Formula  Symmetry  Case  Method  Remark  Result
Ni3PtAu2Cu9  Cm  -  HISS  -  density of states within about 0.4 eV of the Fermi level 0.227 states/eV per atom; spin polarisation near the Fermi level -3.13 %; largest spin moment on one atom 0.979 μB
Os2PO5  I41/amd  -3% uniaxial strain along [001], other dimensions held  TASK  -  density of states within about 0.4 eV of the Fermi level 0.098 states/eV per atom
WVS2Te2  P-6m2  spins alternating (0001) planes  rev-vdW-DF2  -  density of states within about 0.4 eV of the Fermi level 0.641 states/eV per atom; largest spin moment on one atom 0.502 μB; energy relative to the ferromagnetic start -0.60 meV per V atom
Ru12Al2Ga  I4/m  -  BLYP  -  density of states within about 0.4 eV of the Fermi level 1.189 states/eV per atom
Cm3CdO4  R-3m  -  r²SCAN  doubtful  density of states within about 0.4 eV of the Fermi level 0.366 states/eV per atom
Mn2Pd3Ag4Au2  C2/m  spin polarisation off  r²SCAN+rVV10  -  density of states within about 0.4 eV of the Fermi level 1.342 states/eV per atom
TaNb6WC4  P3m1  +1% biaxial strain in the (0001) plane  GGA-PBEsol  -  density of states within about 0.4 eV of the Fermi level 0.459 states/eV per atom; energy relative to the unstrained cell 4.523 meV/atom; mean in-plane stress, positive in tension 5.016 GPa
SrPdIn3Ga  Cm  -  r²SCAN+rVV10  -  density of states within about 0.4 eV of the Fermi level 0.362 states/eV per atom